Calculated properties

Calculations on the hexagonal HfZr$_{2}$(10-10) surface (No. 191) (8.6 Å film) with rMS-RPBEl yield a D(E) averaged from about 0.2 eV below to about 0.2 eV above E$_{F}$ of 1.265 states/eV per atom.